Calculated properties

- a-InGaZnO$_{4}$ (low density, 4.75 g/cc), Zn atom (neighbours O at 1.96, 2.01, 2.02 and 2.03 Å; nearest metal Zn at 2.80 Å; 5.07 Å from the defect) at an O vacancy holding one H (charge 0; as H on metal; the missing O was bonded to 1 In, 1 Ga and 1 Zn; nearest metals In at 1.8 Å, Zn at 2.0 Å, Ga at 2.3 Å, In at 3.7 Å and Zn at 4.1 Å): LAK on r²SCAN geometries (remark: not checked against measurements; a learned potential made the glass; the isotropic part lacks core polarization; this form is never the stable one in HSE06) zinc-67 isotropic hyperfine constant 9.1 MHz, principal ⁶⁷Zn hyperfine coupling constant of smallest magnitude 8.2 MHz, ⁶⁷Zn hyperfine coupling A$_{yy}$ (intermediate-magnitude principal value) 8.5 MHz, ⁶⁷Zn hyperfine tensor eigenvalue of greatest magnitude 10.6 MHz